compound & case & theory & remark & ε$_{occ}$(H) − E$_{CBM}$, q = -1 [eV] \\
\hline
H_i in a-In-Sn-O (In:Sn = 5:1) & mean over 4 sites with 1 In + 1 Sn around the site & HSE06 hybrid DFT & a learned potential made the glass; probably too shallow; leaves out levels buried in the valence band & -1.41 \\